First-principles data

HSE06 on r²SCAN geometries predicts that an O atom (neighbours Ga at 1.81 Å (which has 4 O), Zn at 1.97 Å (5 O), In at 2.10 Å (4 O); 3.81 Å from the defect) at interstitial H (charge -1; as H on metal; nearest metals Ga at 1.8 Å, In at 2.0 Å, Zn at 2.3 Å, Ga at 2.9 Å and In at 3.2 Å) in a-InGaZnO₄ (remark: such values missed their lab check; a learned potential made the glass; usually not the lowest form at this charge; includes a lasting rearrangement of the glass) has a nuclear quadrupole coupling constant C_Q of ¹⁷O of 5.32 MHz and a quadrupole asymmetry parameter η of 0.49.